DFT results

At the DFT-r2SCAN level, BaCo2Ga4 [Cmmm, #65] shows a crystallographic density Dx of 6.27 g/cc, an energy relative to competing phases of 217 meV per atom and a cohesive energy per atom of 3.41 eV/atom.
At the r2SCAN+U level, Fe2V2O5(PO4)2 [C2, #5] shows a crystallographic density Dx of 2.04 g/cc.